r2SCAN+rVV10 predicts that triclinic C24H16FeN10Se2 in P-1 has an electron effective mass at 24° from the normal to the bc plane of 2.8 m₀, an electron effective mass at 16° from [01−1] of 3.5 m₀ and an electron effective mass at 16° from [110] of 5.7 m₀.

DFT-HSE06 predicts that TaMo2O8 in Cm has a theoretical bandgap of 1.9 eV.

r2SCAN+rVV10 gives Tl2U2HfTe6 in C2/m a D(E_F) of 0.045 per eV per atom.

r2SCAN+rVV10 predicts that monoclinic MgPSe2S in C2/m has a modulus of rigidity (G) of 17.5 GPa, a modulus of elasticity in tension of 43.8 GPa, a Poisson's ratio ν of 0.25, a crystallographic density D_x of 3.55 g cm⁻³, a hydrostatic bulk modulus of 23.9 GPa and a universal elastic anisotropy index of 5.0.

DFT-r2SCAN gives tetragonal YSc12In3 in P4/mmm a net magnetization of 0.0 μB/atom.

r2SCAN+rVV10 gives trigonal RbSrErBr6 in P-31c an electron effective mass in the ab plane of 3.5 m₀ and an electron m* (∥ c) of 16 m₀.

DFT-r2SCAN predicts that hexagonal YPd2B in P6_222 has an intensity reflection coefficient at 450 nm of 46 %, an intensity reflection coefficient at 550 nm of 48 %, an intensity reflection coefficient at 633 nm of 49 % and an intensity reflection coefficient at 650 nm of 49 %.

DFT-r2SCAN gives tetragonal Nb2VCo9 in P4/mmm a mean atoms-in-molecules (AIM) charge on Nb of 1.20 e, a mean atoms-in-molecules (AIM) charge on V of 1.09 e and a mean atoms-in-molecules (AIM) charge on Co of -0.39 e.

DFT-r2SCAN predicts that orthorhombic Ca2LaAg4 in Immm has an unsigned quadrupole coupling constant (QCC) of La of 12.2 MHz and a La NQR frequency ν_NQR (highest line) of 2.38 MHz.

DFT-r2SCAN gives trigonal Ba3YbTa2O9 in P-3m1 a ratio of absorption cross-section to particle volume for a small sphere suspended in water at wavelengths of 400 to 700 nm of 2.8 μm²/μm³ and a ratio of absorption cross-section to particle volume for a small sphere suspended in water at wavelengths of 700 to 1350 nm of 5.3 μm²/μm³.

DFT-r2SCAN predicts that orthorhombic SrCaGe4 in Immm has an elastic stiffness C44 of 19.2 GPa, an elastic stiffness C55 of 33.5 GPa and an elastic stiffness C66 of 13.0 GPa.

DFT-r2SCAN predicts that Sc2HfB6 in P6/mmm has a CIELAB lightness L* of 68, a colour parameter a* of -5, a b* (CIELAB color) of -9 and a chroma C* of 10.

DFT-r2SCAN predicts that hexagonal BaRu2In9 in P6/mmm has a ratio of absorption cross-section to particle volume for a small sphere suspended in water at wavelengths of 400 to 700 nm of 12 μm²/μm³ and a ratio of absorption cross-section to particle volume for a small sphere suspended in water at wavelengths of 700 to 1350 nm of 3.2 μm²/μm³.

r2SCAN+rVV10 shifted to the HSE06 gap predicts that monoclinic Na3Pr2SmSe6 in C2/m has a refractive index along c* at a wavelength of 589 nm of 2.45, a refractive index for 589 nm light polarised parallel to the b-axis of 2.64 and a refractive index at 589 nm for light polarized along a of 2.64.

DFT-r2SCAN predicts that monoclinic Eu(OH)I in C2/m has a net magnetization of 1.8 μB/atom.

DFT-r2SCAN gives Ba2CePuO6 in P21/c a net magnetization of 0.27 T.